Crystal & Symmetry & Functional & Remark & Result \\
\hline
Sn₂Ca₂SrBa & Pmn2₁, orthorhombic & GLLB-SC & - & directionally averaged hole effective mass (harmonic mean) 0.396 m_e \\
SiBiSe₃ & P3̄1m, trigonal & TASK & - & directionally averaged hole effective mass (harmonic mean) 0.830 m_e \\
IrPbAgH₆ & P3m1, trigonal & r²SCAN & - & directionally averaged hole effective mass (harmonic mean) 0.776 m_e \\
SrBa₃C₈ & C2, monoclinic & LDA & doubtful & directionally averaged hole effective mass (harmonic mean) 3.070 m_e \\
BaPtF6 & R-3m & r²SCAN & doubtful & directionally averaged hole effective mass (harmonic mean) 6.457 m_e \\
PbMgSSe & C2/m, monoclinic & GAM & - & directionally averaged hole effective mass (harmonic mean) 0.829 m_e \\
BeCs₄As₂ & R3̄m, rhombohedral & LAK & - & directionally averaged hole effective mass (harmonic mean) 1.279 m_e \\
Cu₂C₄N₂H₄IBr & P1, triclinic & BEEF-vdW & doubtful & directionally averaged hole effective mass (harmonic mean) 1.487 m_e \\
AlIn₂PAs₂ & Cm, monoclinic & GGA-PBEsol & - & directionally averaged hole effective mass (harmonic mean) 0.117 m_e \\
BiScSe₃ & P2₁/m, monoclinic & GGA-PBEsol & - & directionally averaged hole effective mass (harmonic mean) 0.462 m_e; isotropic shear modulus μ (Hill approximation) 14.15 GPa; aggregate Young's modulus Y (VRH) 36.37 GPa; Poisson's ratio from the Hill-averaged bulk and shear moduli 0.285; polycrystalline P-wave velocity 2.799 km/s \\
Sc₂Bi₂SrO₇ & R32, rhombohedral & GGA-PBEsol & doubtful: two programs disagree under PBEsol & directionally averaged hole effective mass (harmonic mean) 6.432 m_e \\
GaHg₂NaTe₄ & I4̄2m, tetragonal & HLE17 & - & directionally averaged hole effective mass (harmonic mean) 0.239 m_e \\